Formula & Space group & System & Method & Remark & Result \\
\hline
molybdenite (molybdenum(IV) sulfide) & P6_3/mmc & vacancy–oxygen defect pair (V_S–O_S) & HSE & - & E_b for (O_S-V_S)⁰ from O_S⁰ + V_S⁰ (energy cost of separating the pair) 0.10 eV; E_b for (O_S-V_S)¹⁻ from O_S⁰ + V_S¹⁻ (energy cost of separating the pair) 0.09 eV \\
(110) ordered W0.875Mo0.125 surface & Im-3m & W3Mo-terminated, with 4 W beneath & r²SCAN & - & work function Φ 4.79 eV \\
NiCr3(SO4)6 & R3 & (10-11) surface, ending in O (out of SO) over O, S (out of SO) and O & r²SCAN & - & work function Φ 8.74 eV \\
Al2BaTe4 & P4/nbm & nitrogen-on-tellurium substitution (N_Te), at the defect's most favorable μ limit & r2SCAN+rVV10 with HSE06 band edges & further charges may be stable & defect formation energy with E_F halfway between the VBM and CBM 3.15 eV \\
La5B2N6 & C2/m & neutral La vacancy, site 4i at 0.31 0 0.18, La-rich & r²SCAN & - & energy of formation 4.46 eV \\
B2 RhYb & - & - & r²SCAN & - & net spin moment 0.29 μ_B/atom \\
NbFeSb & F-43m & (100) surface, ending in half a plane of Fe over NbSb & r²SCAN & - & outward displacement of the outermost Fe atoms relative to the slab centre -0.36 Å \\
IrSbTe & P2_13 & oxygen-on-tellurium substitution (O_Te), at the defect's most favorable μ limit & r2SCAN with HSE06 band edges & - & defect formation energy with E_F halfway between the VBM and CBM 2.36 eV \\